With r2SCAN meta-GGA, we obtain for ZnMg4S5 (R3m) (with the lattice vectors of Mg4ZnSe5) a lowest optical phonon at the zone centre (negative if imaginary) of 50.67 cm⁻¹, a mean electronic relative permittivity of 4.069, a long-wavelength refractive index (mean over directions) of 2.017 and a birefringence (extraordinary less ordinary index) of -0.029. Calculations on SnZn2Ti (P4/mmm) with PET-OMAD-S (machine-learned potential) yield a lowest optical phonon at the zone centre (negative if imaginary) of 109.5 cm⁻¹. Calculations on WCo (Pm-3m) with WC (remark: not the ground state) yield a volume of 13.2 Å³ per atom. With MS1, we obtain for AuNbTi (P4/nmm) a density of states within about 0.2 eV of the Fermi level of 0.842 states/eV per atom. Calculations on Zn7HgTe8 (P3m1) with DFT (PBEsol) yield an elastic constant C13 of 28.86 GPa, an elastic constant C33 of 92.00 GPa, an elastic constant C44 of 19.19 GPa, a Poisson's ratio (Hill average) of 0.302, a longitudinal speed of sound in a polycrystal of 3.593 km/s and a transverse speed of sound in a polycrystal of 1.913 km/s. Calculations on ZnMgO2 (P-4m2) (pressure: 3 GPa) with r2SCAN meta-GGA yield a mean lattice thermal conductivity at 300 K of 47.00 W/(m K), a lattice thermal conductivity across the c axis at 300 K of 51.58 W/(m K), a lattice thermal conductivity along the c axis at 300 K of 37.83 W/(m K) and a mean lattice thermal conductivity at 300 K with a single isotope of each element of 51.75 W/(m K). With HSE06 hybrid DFT, we obtain for AlGaCu2Se4 (I-4) (shear strain of +3.6% between the [110] and [001] directions) (remark: without LO-TO splitting) a highest zone-center phonon frequency of 358 cm⁻¹. With DFT-LDA, we obtain for zinc-blende CdSe (F-43m) (remark: without LO-TO splitting) a highest zone-center phonon frequency of 177 cm⁻¹. Experiment gives it a zone-centre TO phonon of 169 cm⁻¹ (zincblende, 300 K). With optB88-vdW, we obtain for In4NP3 (Pmm2) a calculated band gap of 0.00 eV. With HSE06 hybrid DFT, we obtain for La2NiTe (R-3m) (on the lattice of La2PtTe) a lowest optical phonon at the zone centre (negative if imaginary) of 52.12 cm⁻¹. Calculations on ZnNi3 (Pm-3m) with HSE06 hybrid DFT yield a calculated band gap of 0.00 eV. With HSE06+D3(BJ), we obtain for CdCa3F4Cl4 (Pm) a formation energy of -3.01 eV per atom. Calculations on Ag8Ge (I4/mmm) with HSE06 hybrid DFT yield a density of states within about 0.4 eV of the Fermi level of 0.234 states/eV per atom. With HSE03, we obtain for Ga2In2N3As (Pmm2) a volume of 15.9 Å³ per atom. With HSE06 hybrid DFT, we obtain for In6Hf4ZnMg (C2/m) a formation energy of -0.23 eV per atom. With DFT (PBEsol), we obtain for Al2RuHf (I-4m2) a highest zone-centre vibration of the computed cell of 356.9 cm⁻¹.